formula & symmetry & method & atomic volume [Å3/atom] \\
\hline
Ag2CdSnSe3S & Cm & r2SCAN+rVV10 & 26.6 \\
AgSbTe & Pnma, #62 & r2SCANh & 33.3 \\
Na$_{5}$PS$_{4}$F$_{2}$ & Amm2, #38 & r2SCAN+rVV10 & 19.4 \\
RhNi$_{4}$Nb & F$\bar{4}$3m, #216 & DFT (r2SCAN) & 12.0 \\